Calculated properties

formula & symmetry & case & method & remark & result \\
\hline
C$_{2}$GeMn$_{4}$Sc$_{2}$Si & Amm2, no. 38 & under +4.5% shear between [100] and [001] & PBEsol+DMFT & - & maximum dynamically screened moment of a d shell in the paramagnetic state 1.130 Bohr magnetons; max. instantaneous d moment 2.210 Bohr magnetons; quasiparticle mass enhancement factor m*/m$_{b}$ 2.343 \\
TiLiAu & I4mm & - & PBEsol+DMFT & not the ground state & maximum dynamically screened moment of a d shell in the paramagnetic state 0.643 Bohr magnetons; max. instantaneous d moment 1.803 Bohr magnetons; quasiparticle mass enhancement factor m*/m$_{b}$ 1.681 \\
FeIr$_{3}$ & Pm-3m, no. 221 & (111) in-plane biaxial strain of +1.5% & PBEsol+DMFT & - & maximum dynamically screened moment of a d shell in the paramagnetic state 0.972 Bohr magnetons; max. instantaneous d moment 2.110 Bohr magnetons; quasiparticle mass enhancement factor m*/m$_{b}$ 1.493 \\
NbAs2 & C2/m & - & PBEsol+DMFT & - & maximum dynamically screened moment of a d shell in the paramagnetic state 0.000 Bohr magnetons; max. instantaneous d moment 1.711 Bohr magnetons; quasiparticle mass enhancement factor m*/m$_{b}$ 1.059 \\
Co$_{7}$Nb$_{2}$ & C2/m, no. 12 & at 15 gigapascals & PBEsol+DMFT & - & maximum dynamically screened moment of a d shell in the paramagnetic state 0.337 Bohr magnetons; max. instantaneous d moment 1.737 Bohr magnetons; quasiparticle mass enhancement factor m*/m$_{b}$ 1.513 \\
CsCrSO$_6$ & #149 & - & PBEsol+DMFT & - & maximum dynamically screened moment of a d shell in the paramagnetic state 1.078 Bohr magnetons; max. instantaneous d moment 1.868 Bohr magnetons; quasiparticle mass enhancement factor m*/m$_{b}$ 3.538 \\
RbCrS2O8 & P-3 & - & PBEsol+DMFT & - & maximum dynamically screened moment of a d shell in the paramagnetic state 2.933 Bohr magnetons; max. instantaneous d moment 3.067 Bohr magnetons \\
FeMnNi$_{3}$Pd$_{2}$Pt & Pm, no. 6 & - & PBEsol+DMFT & - & maximum dynamically screened moment of a d shell in the paramagnetic state 3.669 Bohr magnetons; max. instantaneous d moment 3.802 Bohr magnetons \\
CoWAs2 & P63/mmc & - & PBEsol+DMFT & - & maximum dynamically screened moment of a d shell in the paramagnetic state 0.115 Bohr magnetons; max. instantaneous d moment 1.336 Bohr magnetons; quasiparticle mass enhancement factor m*/m$_{b}$ 1.191 \\
ZnRhF6 & R-3 & - & PBEsol+DMFT & - & maximum dynamically screened moment of a d shell in the paramagnetic state 0.916 Bohr magnetons; max. instantaneous d moment 1.345 Bohr magnetons \\
Co$_{7}$Fe & Cmmm, no. 65 & - & PBEsol+DMFT & - & maximum dynamically screened moment of a d shell in the paramagnetic state 1.922 Bohr magnetons; max. instantaneous d moment 2.444 Bohr magnetons \\
B$_{4}$FeNi$_{3}$ & Pmm2, no. 25 & - & PBEsol+DMFT & - & maximum dynamically screened moment of a d shell in the paramagnetic state 0.773 Bohr magnetons; max. instantaneous d moment 1.824 Bohr magnetons; quasiparticle mass enhancement factor m*/m$_{b}$ 1.974 \\
Fe$_{4}$Mn$_{3}$Pt & C2/m, no. 12 & - & PBEsol+DMFT & - & maximum dynamically screened moment of a d shell in the paramagnetic state 1.225 Bohr magnetons; max. instantaneous d moment 2.412 Bohr magnetons; quasiparticle mass enhancement factor m*/m$_{b}$ 2.284 \\
ReV$_2$S$_6$ & #8 & +0.75% [010] uniaxial strain & PBEsol+DMFT & - & maximum dynamically screened moment of a d shell in the paramagnetic state 0.174 Bohr magnetons; max. instantaneous d moment 1.786 Bohr magnetons; quasiparticle mass enhancement factor m*/m$_{b}$ 1.161 \\
S$_{2}$V & P6$_{3}$mc, no. 186 & - & PBEsol+DMFT & - & maximum dynamically screened moment of a d shell in the paramagnetic state 0.374 Bohr magnetons; max. instantaneous d moment 1.820 Bohr magnetons; quasiparticle mass enhancement factor m*/m$_{b}$ 1.374 \\
Co$_{3}$Mn & P-6m2, no. 187 & constrained to the Co$_{3}$Pt lattice & PBEsol+DMFT & - & maximum dynamically screened moment of a d shell in the paramagnetic state 2.941 Bohr magnetons; max. instantaneous d moment 3.303 Bohr magnetons \\
ordered W$_{0.75}$Mo$_{0.25}$N & Cm, no. 8 & - & PBEsol+DMFT & - & maximum dynamically screened moment of a d shell in the paramagnetic state 0.121 Bohr magnetons; max. instantaneous d moment 1.710 Bohr magnetons; quasiparticle mass enhancement factor m*/m$_{b}$ 1.045 \\
CuFePt$_{6}$ & P4/mmm, no. 123 & - & PBEsol+DMFT & - & maximum dynamically screened moment of a d shell in the paramagnetic state 2.888 Bohr magnetons; max. instantaneous d moment 3.041 Bohr magnetons \\
Hf2Co7 & C2/m & - & PBEsol+DMFT & - & maximum dynamically screened moment of a d shell in the paramagnetic state 0.593 Bohr magnetons; max. instantaneous d moment 1.539 Bohr magnetons; quasiparticle mass enhancement factor m*/m$_{b}$ 1.844 \\
La$_{2}$Pd$_{9}$Sr & R-3m, no. 166 & at 8 gigapascals & PBEsol+DMFT & - & maximum dynamically screened moment of a d shell in the paramagnetic state 0.019 Bohr magnetons; max. instantaneous d moment 0.703 Bohr magnetons; quasiparticle mass enhancement factor m*/m$_{b}$ 1.017 \\
NiSi$_{3}$Ta$_{2}$ & Fmmm, no. 69 & - & PBEsol+DMFT & - & maximum dynamically screened moment of a d shell in the paramagnetic state 0.024 Bohr magnetons; max. instantaneous d moment 0.940 Bohr magnetons; quasiparticle mass enhancement factor m*/m$_{b}$ 1.015 \\
α-AuTi & - & - & PBEsol+DMFT & - & maximum dynamically screened moment of a d shell in the paramagnetic state 0.115 Bohr magnetons; max. instantaneous d moment 1.658 Bohr magnetons; quasiparticle mass enhancement factor m*/m$_{b}$ 1.152 \\
CoCu$_{3}$ & Cmmm, no. 65 & constrained to the CoPt$_{3}$ lattice & PBEsol+DMFT & - & maximum dynamically screened moment of a d shell in the paramagnetic state 1.808 Bohr magnetons; max. instantaneous d moment 1.930 Bohr magnetons \\
CoGeMn$_{2}$ & P4/mmm, no. 123 & - & PBEsol+DMFT & - & maximum dynamically screened moment of a d shell in the paramagnetic state 2.380 Bohr magnetons; max. instantaneous d moment 2.866 Bohr magnetons \\
CoFe$_{4}$Mn$_{3}$ & P2/m, no. 10 & at 10 gigapascals & PBEsol+DMFT & - & maximum dynamically screened moment of a d shell in the paramagnetic state 1.497 Bohr magnetons; max. instantaneous d moment 2.381 Bohr magnetons \\
Fe$_{7}$PdPt$_{4}$ & P-1, no. 2 & - & PBEsol+DMFT & - & maximum dynamically screened moment of a d shell in the paramagnetic state 2.428 Bohr magnetons; max. instantaneous d moment 2.721 Bohr magnetons \\
Cu$_{2}$MgN$_{4}$W & I-42m, no. 121 & under uniaxial strain of -1.5% in the [100] direction & PBEsol+DMFT & - & maximum dynamically screened moment of a d shell in the paramagnetic state 0.026 Bohr magnetons; max. instantaneous d moment 0.489 Bohr magnetons; quasiparticle mass enhancement factor m*/m$_{b}$ 1.014 \\
Hf2Rh2Zn & Immm & - & PBEsol+DMFT & - & maximum dynamically screened moment of a d shell in the paramagnetic state 0.000 Bohr magnetons; max. instantaneous d moment 1.190 Bohr magnetons; quasiparticle mass enhancement factor m*/m$_{b}$ 1.021 \\
AgCo$_{4}$Pd & F-43m, no. 216 & - & PBEsol+DMFT & - & maximum dynamically screened moment of a d shell in the paramagnetic state 1.265 Bohr magnetons; max. instantaneous d moment 1.732 Bohr magnetons; quasiparticle mass enhancement factor m*/m$_{b}$ 3.824 \\
Co$_{4}$Fe$_{3}$ & I4/mmm, no. 139 & - & PBEsol+DMFT & - & maximum dynamically screened moment of a d shell in the paramagnetic state 2.271 Bohr magnetons; max. instantaneous d moment 2.589 Bohr magnetons \\
Co$_{2}$Fe$_{5}$Pd & Imm2, no. 44 & - & PBEsol+DMFT & - & maximum dynamically screened moment of a d shell in the paramagnetic state 1.978 Bohr magnetons; max. instantaneous d moment 2.490 Bohr magnetons; quasiparticle mass enhancement factor m*/m$_{b}$ 3.272 \\
Al$_{5}$CuMn$_{4}$ & P4/mmm, no. 123 & - & PBEsol+DMFT & - & maximum dynamically screened moment of a d shell in the paramagnetic state 2.254 Bohr magnetons; max. instantaneous d moment 2.754 Bohr magnetons \\